Relaxed structures from a DFT study of Mo(CO)6 adsorbed on Ge(100)-(2×1), with one OH and one H on each dimer, and every OH on the same side of the row

They can include metastable forms and reference structures, such as a clean host or a free molecule. Learned potentials proposed many of the starting structures, and made any amorphous part.

A slab (C6Ge56H24MoO10), relaxed in r2SCAN+rVV10 with the first 32 atoms held:
97
Lattice="11.3135 0 0 0 11.3135 0 0 0 32" pbc="T T F"
H 3.679 0.85 5.012
H 9.329 0.845 5
H 4.81 1.982 5.005
H 10.466 1.981 5.005
H 0.845 3.673 5
H 6.507 3.678 5.011
H 1.98 4.81 5.005
H 7.639 4.811 5.005
H 3.673 6.502 5
H 9.335 6.507 5.012
H 4.809 7.638 5.005
H 10.467 7.639 5.005
H 0.85 9.335 5.012
H 6.502 9.33 5
H 1.982 10.467 5.005
H 7.637 10.466 5.005
Ge 2.828 0 5.94
Ge 8.485 0 5.94
Ge 0 2.828 5.94
Ge 5.657 2.828 5.94
Ge 2.828 5.657 5.94
Ge 8.485 5.657 5.94
Ge 0 8.485 5.94
Ge 5.657 8.485 5.94
Ge 1.414 1.414 7.354
Ge 7.071 1.414 7.354
Ge 4.243 4.243 7.354
Ge 9.899 4.243 7.354
Ge 1.414 7.071 7.354
Ge 7.071 7.071 7.354
Ge 4.243 9.899 7.354
Ge 9.899 9.899 7.354
Ge 11.29 0.02 8.76
Ge 8.501 2.801 8.759
Ge 2.81 2.85 8.759
Ge 0.025 5.644 8.762
Ge 5.635 5.676 8.76
Ge 2.841 8.46 8.762
Ge 8.465 8.508 8.76
Ge 5.684 11.297 8.759
Ge 4.256 1.425 10.088
Ge 7.06 4.229 10.088
Ge 9.906 7.084 10.094
Ge 1.401 9.893 10.094
Ge 1.422 4.249 10.248
Ge 4.236 7.063 10.248
Ge 9.89 1.404 10.252
Ge 7.081 9.908 10.252
Ge 8.506 5.628 11.425
Ge 2.857 11.293 11.424
Ge 5.652 2.833 11.489
Ge 11.289 8.51 11.496
Ge 8.483 0.002 11.739
Ge 11.311 2.827 11.68
Ge 2.836 5.649 11.725
Ge 5.658 8.487 11.68
Ge 1.508 1.338 12.928
Ge 7.147 6.977 12.928
Ge 6.992 1.493 13.034
Ge 9.826 4.295 12.999
Ge 1.337 7.149 13.001
Ge 4.191 9.973 12.999
Ge 4.317 4.168 13.067
Ge 9.954 9.845 13.104
Ge 10.804 6.15 14.25
Ge 8.989 7.875 14.24
Ge 2.337 8.994 14.249
Ge 0.612 10.809 14.241
Ge 5.135 0.51 14.291
Ge 3.33 2.263 14.27
Ge 7.976 3.349 14.29
Ge 6.222 5.154 14.27
O 2.875 5.619 15.227
H 5.495 0.117 15.732
H 8.369 2.99 15.731
H 11.142 5.777 15.704
H 2.711 8.657 15.704
O 0.442 0.204 15.9
O 2.736 2.648 15.926
O 5.84 5.746 15.927
O 8.278 8.046 15.899
H 2.05 2.006 16.163
H 6.481 6.433 16.165
C 2.738 5.745 16.355
H 8.95 8.221 16.567
H 0.275 10.844 16.569
O 0.275 8.231 17.566
C 1.052 7.443 17.878
O 0.243 3.71 18.201
O 4.808 8.175 18.249
C 1.013 4.549 18.276
Mo 2.441 6.027 18.342
C 3.952 7.423 18.304
C 3.866 4.559 18.677
O 4.65 3.748 18.825
C 2.138 6.331 20.361
O 1.965 6.514 21.474

A slab (C6Ge56H24MoO10), relaxed in r2SCAN+rVV10 with the first 32 atoms held:
97
Lattice="11.3135 0 0 0 11.3135 0 0 0 32" pbc="T T F"
H 3.679 0.85 5.012
H 9.329 0.845 5
H 4.81 1.982 5.005
H 10.466 1.981 5.005
H 0.845 3.673 5
H 6.507 3.678 5.011
H 1.98 4.81 5.005
H 7.639 4.811 5.005
H 3.673 6.502 5
H 9.335 6.507 5.012
H 4.809 7.638 5.005
H 10.467 7.639 5.005
H 0.85 9.335 5.012
H 6.502 9.33 5
H 1.982 10.467 5.005
H 7.637 10.466 5.005
Ge 2.828 0 5.94
Ge 8.485 0 5.94
Ge 0 2.828 5.94
Ge 5.657 2.828 5.94
Ge 2.828 5.657 5.94
Ge 8.485 5.657 5.94
Ge 0 8.485 5.94
Ge 5.657 8.485 5.94
Ge 1.414 1.414 7.354
Ge 7.071 1.414 7.354
Ge 4.243 4.243 7.354
Ge 9.899 4.243 7.354
Ge 1.414 7.071 7.354
Ge 7.071 7.071 7.354
Ge 4.243 9.899 7.354
Ge 9.899 9.899 7.354
Ge 11.293 0.021 8.758
Ge 8.511 2.809 8.759
Ge 2.806 2.85 8.76
Ge 0.016 5.634 8.761
Ge 5.637 5.679 8.758
Ge 2.851 8.47 8.762
Ge 8.464 8.504 8.762
Ge 5.673 11.289 8.761
Ge 4.236 1.412 10.09
Ge 7.082 4.251 10.085
Ge 9.895 7.066 10.096
Ge 1.418 9.91 10.094
Ge 9.905 1.414 10.25
Ge 4.251 7.077 10.248
Ge 7.062 9.889 10.25
Ge 1.408 4.238 10.251
Ge 5.679 2.816 11.431
Ge 0.017 8.472 11.447
Ge 2.817 0.018 11.479
Ge 8.483 5.657 11.48
Ge 0 2.824 11.721
Ge 2.831 5.659 11.687
Ge 5.659 8.478 11.725
Ge 8.481 11.309 11.689
Ge 4.33 4.167 12.95
Ge 7.011 1.487 12.997
Ge 9.821 4.304 13.017
Ge 1.359 7.141 13.008
Ge 9.975 9.822 12.97
Ge 4.16 9.977 13.005
Ge 1.478 1.354 13.06
Ge 7.145 6.992 13.053
Ge 5.153 0.517 14.248
Ge 3.413 2.319 14.242
Ge 9.08 7.946 14.249
Ge 7.969 3.332 14.285
Ge 6.173 5.092 14.267
Ge 10.826 6.15 14.262
Ge 2.308 9.005 14.276
Ge 0.512 10.763 14.262
O 5.709 8.479 15.258
H 5.54 0.176 15.697
H 8.334 2.946 15.727
H 11.18 5.809 15.72
H 2.673 8.631 15.724
O 3.187 3.004 15.897
O 5.644 5.514 15.938
O 8.827 8.552 15.941
O 0.035 11.24 15.925
H 4.966 4.886 16.225
H 10.645 10.664 16.252
C 5.645 8.655 16.386
H 2.826 2.356 16.514
H 8.874 7.822 16.569
O 3.341 11.249 17.774
C 4.104 10.434 18.022
O 7.829 11.174 18.051
C 6.999 10.404 18.192
Mo 5.52 8.988 18.384
O 3.296 6.691 18.486
C 4.08 7.52 18.474
O 7.84 6.813 18.638
C 6.989 7.575 18.597
C 5.401 9.3 20.423
O 5.337 9.467 21.55

A slab (C6Ge56H24MoO10), relaxed in r2SCAN+rVV10 with the first 32 atoms held:
97
Lattice="11.3135 0 0 0 11.3135 0 0 0 32" pbc="T T F"
H 3.679 0.85 5.012
H 9.329 0.845 5
H 4.81 1.982 5.005
H 10.466 1.981 5.005
H 0.845 3.673 5
H 6.507 3.678 5.011
H 1.98 4.81 5.005
H 7.639 4.811 5.005
H 3.673 6.502 5
H 9.335 6.507 5.012
H 4.809 7.638 5.005
H 10.467 7.639 5.005
H 0.85 9.335 5.012
H 6.502 9.33 5
H 1.982 10.467 5.005
H 7.637 10.466 5.005
Ge 2.828 0 5.94
Ge 8.485 0 5.94
Ge 0 2.828 5.94
Ge 5.657 2.828 5.94
Ge 2.828 5.657 5.94
Ge 8.485 5.657 5.94
Ge 0 8.485 5.94
Ge 5.657 8.485 5.94
Ge 1.414 1.414 7.354
Ge 7.071 1.414 7.354
Ge 4.243 4.243 7.354
Ge 9.899 4.243 7.354
Ge 1.414 7.071 7.354
Ge 7.071 7.071 7.354
Ge 4.243 9.899 7.354
Ge 9.899 9.899 7.354
Ge 11.29 0.022 8.759
Ge 8.498 2.808 8.761
Ge 2.809 2.85 8.76
Ge 0.023 5.642 8.762
Ge 5.636 5.676 8.762
Ge 2.847 8.458 8.758
Ge 8.464 8.507 8.761
Ge 5.683 11.294 8.758
Ge 4.256 1.422 10.085
Ge 7.063 4.239 10.1
Ge 9.904 7.081 10.095
Ge 1.41 9.893 10.082
Ge 9.889 1.411 10.248
Ge 1.421 4.25 10.249
Ge 4.237 7.062 10.252
Ge 7.074 9.901 10.252
Ge 8.501 5.645 11.45
Ge 2.856 11.291 11.422
Ge 5.65 2.831 11.486
Ge 11.308 8.502 11.475
Ge 8.479 0.003 11.723
Ge 11.309 2.832 11.682
Ge 2.834 5.65 11.727
Ge 5.655 8.481 11.695
Ge 1.503 1.333 12.921
Ge 6.989 1.485 13.029
Ge 9.834 4.307 13.011
Ge 7.148 6.992 12.979
Ge 1.336 7.15 13.007
Ge 9.966 9.844 13.048
Ge 4.181 9.972 13.004
Ge 4.313 4.165 13.062
Ge 0.582 10.815 14.23
Ge 5.133 0.509 14.29
Ge 3.324 2.258 14.259
Ge 7.995 3.326 14.289
Ge 6.248 5.11 14.266
Ge 10.797 6.169 14.266
Ge 9.018 7.94 14.251
Ge 2.318 9.005 14.26
O 2.944 5.683 15.316
H 5.493 0.123 15.733
H 8.364 2.977 15.737
H 11.158 5.803 15.716
H 2.689 8.664 15.716
O 0.359 0.224 15.871
O 2.713 2.639 15.911
O 8.595 8.474 15.915
O 6.014 5.59 15.996
H 2.019 2.003 16.139
H 5.462 6.378 16.05
C 2.746 5.64 16.444
H 8.172 7.764 16.411
H 11.261 10.926 16.492
O 0.095 3.496 17.93
O 0.404 8.097 17.93
C 0.902 4.275 18.135
C 1.104 7.217 18.14
Mo 2.401 5.659 18.439
C 3.747 4.1 18.639
C 3.949 6.986 18.633
O 4.497 3.249 18.731
O 4.826 7.716 18.685
C 2.039 5.697 20.474
O 1.835 5.726 21.595

A slab (C6Ge56H24MoO10), relaxed in r2SCAN+rVV10 with the first 32 atoms held:
97
Lattice="11.3135 0 0 0 11.3135 0 0 0 32" pbc="T T F"
H 3.679 0.85 5.012
H 9.329 0.845 5
H 4.81 1.982 5.005
H 10.466 1.981 5.005
H 0.845 3.673 5
H 6.507 3.678 5.011
H 1.98 4.81 5.005
H 7.639 4.811 5.005
H 3.673 6.502 5
H 9.335 6.507 5.012
H 4.809 7.638 5.005
H 10.467 7.639 5.005
H 0.85 9.335 5.012
H 6.502 9.33 5
H 1.982 10.467 5.005
H 7.637 10.466 5.005
Ge 2.828 0 5.94
Ge 8.485 0 5.94
Ge 0 2.828 5.94
Ge 5.657 2.828 5.94
Ge 2.828 5.657 5.94
Ge 8.485 5.657 5.94
Ge 0 8.485 5.94
Ge 5.657 8.485 5.94
Ge 1.414 1.414 7.354
Ge 7.071 1.414 7.354
Ge 4.243 4.243 7.354
Ge 9.899 4.243 7.354
Ge 1.414 7.071 7.354
Ge 7.071 7.071 7.354
Ge 4.243 9.899 7.354
Ge 9.899 9.899 7.354
Ge 11.292 0.021 8.759
Ge 8.51 2.809 8.759
Ge 2.806 2.85 8.759
Ge 0.016 5.635 8.761
Ge 5.638 5.679 8.759
Ge 2.851 8.47 8.762
Ge 8.464 8.504 8.762
Ge 5.673 11.29 8.761
Ge 4.236 1.412 10.09
Ge 7.081 4.251 10.086
Ge 9.894 7.066 10.096
Ge 1.418 9.91 10.093
Ge 4.251 7.077 10.248
Ge 9.903 1.414 10.25
Ge 1.407 4.238 10.251
Ge 7.062 9.89 10.25
Ge 5.679 2.814 11.433
Ge 0.017 8.472 11.446
Ge 2.818 0.016 11.478
Ge 8.482 5.657 11.479
Ge 11.312 2.824 11.72
Ge 2.831 5.66 11.686
Ge 5.659 8.479 11.726
Ge 8.48 11.309 11.692
Ge 4.33 4.167 12.948
Ge 7.009 1.486 13.003
Ge 9.82 4.304 13.017
Ge 1.359 7.142 13.006
Ge 9.976 9.822 12.97
Ge 4.16 9.979 13.007
Ge 1.477 1.354 13.057
Ge 7.147 6.994 13.053
Ge 3.408 2.322 14.241
Ge 9.083 7.945 14.249
Ge 5.148 0.519 14.255
Ge 7.968 3.333 14.287
Ge 6.171 5.095 14.265
Ge 10.828 6.149 14.261
Ge 2.308 9.004 14.275
Ge 0.514 10.763 14.261
O 5.737 8.508 15.246
H 5.525 0.18 15.708
H 8.334 2.951 15.729
H 11.182 5.808 15.719
H 2.673 8.628 15.723
O 3.172 3.011 15.893
O 5.633 5.521 15.933
O 8.84 8.548 15.944
O 0.037 11.244 15.923
H 4.952 4.896 16.217
H 10.653 10.664 16.254
C 5.668 8.621 16.381
H 2.79 2.372 16.505
H 8.905 7.819 16.571
O 3.334 11.111 17.87
C 4.103 10.294 18.089
O 7.821 11.067 18.191
C 6.996 10.284 18.286
O 3.341 6.514 18.352
C 4.11 7.355 18.391
Mo 5.53 8.845 18.393
O 7.865 6.676 18.544
C 7.008 7.434 18.539
C 5.389 9.053 20.443
O 5.31 9.166 21.576
